cubic antiperovskite Ca3SiO, (110) facet, terminated by half a layer of Ca over CaSiO, from the bulk band edges by HSE06 (remark: The ionisation energy lies outside the usual range, so it may be wrong) → VBM depth below vacuum 1.6 eV
CdInPS in R3m, N on S's site by HSE06 → trap level E_t − E_v (−/0) 0.06 eV, trap depth E_c − E_t (−/0) 1.52 eV
As1 Ga1, interstitial H atom adjacent to a missing As atom by HSE06 (remark: v_As–H_i(-2) can rearrange into a lower defect; v_As–H_i can rearrange into a lower defect; v_As can rearrange into a lower defect) → pairing energy (> 0 is attractive) for (v_{As}–H_{i})^{2-} from v_{As}^{-} + H_{i}^{-} 1.47 eV
rhombohedral Se2 Te1 in R-3m, rhombohedral, (10-110) facet, terminated by Se over Te by r2SCAN+rVV10 → theoretical band gap energy at the crystal face 0.22 eV